First-principles data

Calculations on trigonal intermetallic Ag9Ga2Sn in No. 164 with DFT-PBEsol yield a volume of 17 Å³/atom.

With RPBE, we obtain for the monoclinic ordered Ge0.5Si0.5O2(001) surface in No. 14 (4.7 Å film) a calculated smallest direct gap of 1.594 eV.